Computed values

BaSe3 (space group P-421m), +2.25% biaxial strain in the (001) plane by r2SCAN → energy relative to the unstrained cell 6.484 meV/atom, mean in-plane stress, positive in tension 1.600 GPa
ordered BaZr0.5Ti0.5O3 (space group Pmm2), +0.8% [100] uniaxial strain by PET-OMat-S (machine-learned potential) → energy relative to the unstrained cell 0.589 meV/atom, uniaxial stress, positive in tension 1.680 GPa
Si11C (space group Cm), sheared by +3% between the [010] and [001] axes by PET-OMat-S (machine-learned potential) → energy relative to the unstrained cell 2.846 meV/atom, shear stress 1.642 GPa
ordered ZnSe0.5Te0.5 (space group P-4m2), +0.5% biaxial strain parallel to (100) by Stillinger-Weber (force field) → energy relative to the unstrained cell 0.506 meV/atom, mean in-plane stress, positive in tension 0.636 GPa